Simulation summary

r²SCAN on r²SCAN+rVV10 geometries predicts that a surface Hf atom (bonded to 6 O, and to Cl of the adsorbate; 1.5 Å below the adsorbate-free surface's top heavy atom; one of 2 alike) beside reacted WCl6 (split into Cl5W (on Hf and O) and Cl (on Hf)) on hydroxylated monoclinic HfO2(-111), with 2.3 terminal OH and 2.3 bridging OH per nm² (coverage 0.76 per nm²) (remark: other products may be lower) has a Bader effective charge of hafnium in the ground state of 2.65 e, a Bader charge on Hf in the core-hole state, including the charge of the hole of 2.77 e and a highest minus lowest initial-state Hf 4f7/2 core-level shift (CLS) among like atoms of 0.19 eV.

HSE06 on r²SCAN geometries gives an O atom (bonded to 3 Ga at 1.81 to 2.05 Å) in amorphous Ga-Zn-O with Ga:Zn = 2:1 (pristine, quenched model 5) (remark: such values missed their lab check; a learned potential made the glass) a ¹⁷O quadrupolar coupling constant C_Q of 4.60 MHz.

r²SCAN on r²SCAN+rVV10 geometries gives a surface O atom (bonded to 3 Al, and to Zn of the adsorbate; 2.7 Å below the adsorbate-free surface's top heavy atom; one of 2 alike) beside the adsorbed product of the step O-H* + ZnEt2 → O-ZnEt* + C2H6 on chlorinated α-phase Al₂O₃(0001) bearing 5.1 terminal chlorine (Cl) and 5.1 bridging OH groups per nm² (adsorbate coverage of 0.73 per nm²) (remark: the product may have lower forms) a Bader effective charge of oxygen in the ground state of -1.62 e, a Bader charge on O in the core-hole state, including the charge of the hole of -0.95 e and a highest minus lowest initial-state O 1s core-level shift (CLS) among like atoms of 0.11 eV.

DFT-r2SCAN gives Pd diffusing by the vacancy mechanism in orthorhombic rhodium monosilicide (Pnma) (replacing silicon, paired with a silicon vacancy, b the shortest and c the longest axis) (remark: not checked against measurements) a solute–vacancy binding energy (positive = attractive) of 0.46 eV.